First-principles data

NaVO₂F₂ [#4], Na monovacancy
functional: r2SCAN with HSE06 band edges
PL FWHM (300 K, electron capture, initial charge 0): 0.82 eV

GeSiS₄ [#82], S antisite on the Si site
functional: r2SCAN with HSE06 band edges
PL FWHM (300 K, electron capture, initial charge +1): 0.43 eV

SrZnO2 [Pnma], Li on Zn's site
functional: r2SCAN with HSE06 band edges
remark: further charges may be stable
PL FWHM (300 K, electron capture, initial charge 0): 0.52 eV

K₂TeO₃ (potassium tellurate(IV)) [#147], K monovacancy, site 1b at 0 0 0.5
functional: r2SCAN with HSE06 band edges
remark: further charges may be stable
PL FWHM (300 K, electron capture, initial charge 0): 0.78 eV

chalcopyrite MgSnAs₂ [#122], Sn antisite on the As site
functional: r2SCAN+rVV10 with HSE06 band edges
full width at half maximum of the emission band at 300 K for hole capture at charge -1: 0.23 eV

LiPrO₂ [#14], O monovacancy, site 4e at 0.07 0.63 0.8
functional: r2SCAN with HSE06 band edges
full width at half maximum of the emission band at 300 K for hole capture at charge +1: 0.58 eV

Ca5ZnO6 [C2/m], interstitial Zn
functional: r2SCAN with HSE06 band edges
remark: further charges may be stable
full width at half maximum of the emission band at 300 K for hole capture at charge +1: 0.71 eV

fergusonite yttrium orthoniobate [#15], Y monovacancy
functional: r2SCAN with HSE06 band edges
remark: further charges may be stable
PL FWHM (300 K, electron capture, initial charge 0): 0.82 eV

Ge₃O₄ [#135], interstitial H atom
functional: r2SCAN with HSE06 band edges
PL FWHM (300 K, electron capture, initial charge 0): 0.64 eV

BaDy₂PdO₅ [#127], Pd antisite on the Ba site
functional: r2SCAN with HSE06 band edges
PL FWHM (300 K, electron capture, initial charge 0): 0.59 eV

Sn3GeO8 [Immm], Al on Ge's site
functional: r2SCAN with HSE06 band edges
remark: further charges may be stable
PL FWHM (300 K, electron capture, initial charge 0): 0.64 eV

WMoSe₄ [#187], Re substituting for Mo
functional: r2SCAN+rVV10 with HSE06 band edges
full width at half maximum of the emission band at 300 K for hole capture at charge 0: 0.23 eV